Crystal; Space group; System; Theory; Remark; Result
Bi3SbS3Te3; -; Vac_{S}⁰ (next to 5 Bi and 1 Sb) in a sheet, 20-atom cell; HSE06@PBE; doubtful; electron affinity χ 4.3 eV
HfZrC; Pmn21; W substituting for Hf, 1 in 8; LDA; -; substitution energy E_sub 0.6 eV
1T-TiSe2; P-3m1; -; optB88-vdW; -; "D(E) averaged from about 0.2 eV below to about 0.2 eV above E_F 0.288 states/eV per atom; average Fermi velocity 4.009 10⁵ m/s"
Ga2TeSe; No. 160; two-dimensional structure, 1 layer; r2SCAN; doubtful: it includes the strain energy of another functional's geometry; heat of formation -0.5 eV per atom
Na3ZrF8; Cmcm; neutral Na vacancy (site 2 of 2), 24-atom cell; PBE; doubtful; "net spin magnetization integrated over the cell 0.333 μB; largest atomic spin magnetic moment 0.125 μB"
YScIn2N4; Pmmm; neutral N interstitial, 32-atom cell; PBEsol; -; maximum host-atom displacement 0.637 Å
(110)-oriented LiPS3 surface; No. 12; 5.6 Å film; MACE-MPA-0 (machine-learned potential); -; γ_surf 0.0 J m-2
ThCr2Si2-type BaRh2As2; I4/mmm; (101) surface, 11.5 Å film; PBEsol; -; γ_surf 0.9 J m-2